With HSE03, we obtain for a neutral Se vacancy (V(Se)) (3-fold site) in a sheet of Sb2Se2Te (35-atom simulation cell, biaxially strained in-plane by +1.5%) a theoretical width of the largest electronic gap close to EF of 0.663 eV and a theoretical occupied-unoccupied gap of 0.227 eV.